Simulation summary

According to DFT (r2SCAN), Sn on the Ga site paired with Cu on the Ga site (SnGa–CuGa) in zinc-blende gallium monoarsenide (in its lowest form at each charge) has a lowest principal elastic dipole moment at charge 0 (positive sign: defect expands the lattice) of -1.2 eV, an intermediate principal elastic dipole component, charge 0 (sign convention: positive = expansive) of 4.4 eV and a maximum eigenvalue of the elastic dipole tensor P_ij for q = 0 (positive = expansive) of 4.9 eV.